Computed values

Compound & Space group & System & Theory & Result \\
\hline
BiCa₄In & Pmc2₁ & - & r²SCAN+rVV10 & shear modulus 17 GPa; Young's modulus 42 GPa \\
Cs2Ti2O5 & C2/m & - & DFT (r2SCAN) & net moment 0.00 μB/atom \\
B₈Hf₃O₂₄SiSr₄ & R-3 & - & r²SCAN+rVV10 & energy of formation -3.15 eV/atom \\
As₃Sc₄Se & I4/mmm & - & DFT (r2SCAN) & energy of formation -1.70 eV/atom \\
Li₂MgSbSe₄Tl & Cm & - & r²SCAN+rVV10 & binding energy of a hydrogen-like donor 1.5 meV; orbital radius of a hydrogen-like donor 92.8 Å; static permittivity that screens a point charge 55.3 \\
MgCu3 & R-3m & (01-12) surface & DFT (r2SCAN) & work function 4.18 eV \\
ordered Ba₁.₅Sr₀.₅C₃ & Pm & - & hybrid DFT (HSE06) & computed band gap 1.44 eV \\
C₄Sb₃Ti₆ & P-6m2 & - & DFT (r2SCAN) & volume 15.2 Å³/atom \\